r²SCAN+rVV10 gives Pb(111)/LaOBr(001) a spacing of 3.58 Å.
r²SCAN+rVV10 predicts that 1L-GeS/1L-MoO3 (remark: unreliable, as it has next to no gap) has a spacing of 2.69 Å.
r²SCAN+rVV10 gives Cu(111) on SiO2(111) (α-cristobalite structure) a spacing of 2.63 Å.
r²SCAN+rVV10 predicts that Nb(110) on SiO2(0001) (quartz structure) has a spacing of 3.37 Å.
r²SCAN+rVV10 gives Bi(0001)/TiO2-terminated SrTiO3(001) a spacing of 2.99 Å.
r²SCAN+rVV10 predicts that Bi(0001)/zinc blende-type BN(110) has a spacing of 3.19 Å.
r²SCAN+rVV10 gives Cd(0001)/LaOBr(001) a spacing of 3.47 Å.
r²SCAN+rVV10 gives Ni(111)/LaScO3(010) a spacing of 1.54 Å.